Calculations on bis(N,N'-diisopropylacetamidinato)cobalt adsorbed on amorphous SiO2 with 4.1 OH/nm² (supercell area of 1.45 nm²) with transition-state theory on r2SCAN+rVV10 (remark: not checked against measurements; one patch of a glass that a learned potential made; the slab has a lower form) yield an Arrhenius Ea for molecular desorption at 250 °C of 1.41 eV, a log10 A (s⁻¹), molecular desorption, 250 °C of 21.1, a log10[k_des,mol (s⁻¹)] at 150 °C of 4.3, a log10[k_des,mol (s⁻¹)] at 250 °C of 7.5, a log10[k_des,mol (s⁻¹)] at 350 °C of 9.7 and a log10[k_des,mol (s⁻¹)] at 450 °C of 11.2.
Calculations on the reaction Ta(NMe2)5 → Ta(NMe2)4* + NMe2* (Ta(NMe2)5 = pentakis(dimethylamido)tantalum) at a full inhibitor layer of butanethiol (bound by BuSH → C4H9S* + ½ H2; 6.1 per nm²), less one molecule per cell, on bare W(110) (1.48 nm² cell, gas at 10 Pa) with transition-state theory on rev-vdW-DF2//r2SCAN+rVV10 (remark: not checked against measurements; from a constrained structure, not a true saddle; the final products' energy is unknown; the inhibitors move aside, over an unknown barrier; the reference layer relaxed to a lower form; with estimated vibrations) yield a log10 of net reaction events per site per second at 150 °C, disregarding competing reactions of -95.9, a log10 of net reaction events per site per second at 250 °C, disregarding competing reactions of -78.7 and a log10 of net reaction events per site per second at 350 °C, disregarding competing reactions of -67.1.
With RPBE//r2SCAN+rVV10, we obtain for H2 adsorbed on a full inhibitor layer of butyl(dimethylamino)dimethylsilane (bound by SiMe2(nBu)(NMe2) → SiC8H20N* + ½ H2; 1.3 per nm²) on bare Cu(111) surface (supercell area of 1.48 nm²) (remark: r2SCAN+rVV10 missed its lab check on layers' densities and losses) an energy change on adsorption of the intact molecule (negative if bound) of 0.03 eV.
Calculations on MoO2Cl2 adsorbed on a full inhibitor layer of aniline (bound by aniline → C6H6N* + ½ H2; 3.3 per nm²) on bare Ru(10-10) surface (supercell area of 0.92 nm²) with optB88-vdW//r2SCAN+rVV10 (remark: not checked against measurements; its electronic state is in doubt; r2SCAN+rVV10's magnetism here may be an artefact; the inhibitors move aside, over an unknown barrier) yield an energy change on adsorption of the intact molecule (negative if bound) of -1.38 eV.
With rev-vdW-DF2//r2SCAN+rVV10, we obtain for the reaction O-H* + CoCp2 → O-Co(C5H5)* + CpH (CoCp2 = bis(cyclopentadienyl)cobalt) on amorphous HfO2 with 6.7 OH/nm² (supercell area of 1.19 nm²) (remark: not checked against measurements; one patch of a glass that a learned potential made) a ΔEr for forming the adsorbed products from the non-interacting reactants of -0.24 eV.
Calculations on the reaction HfCl4 → HfCl3* + Cl* at a full inhibitor layer of butanal (bound by butanal → C4H7O* + ½ H2; 5.6 per nm²), less one molecule per cell, on bare TiN(100) (1.78 nm² cell) with rev-vdW-DF2//r2SCAN+rVV10 (remark: not checked against measurements; from a constrained structure, not a true saddle; other bonds change too; the top may be a constrained point on the way into the layer) yield an ETS − E(separated reactants) of 0.37 eV and an increase in TS energy caused by the inhibitor, relative to the uninhibited surface, each at its best site of 2.04 eV.